At the r2SCAN meta-GGA level, In3Al2P2Sb3 [R3m] shows a formation energy of -0.26 eV/atom.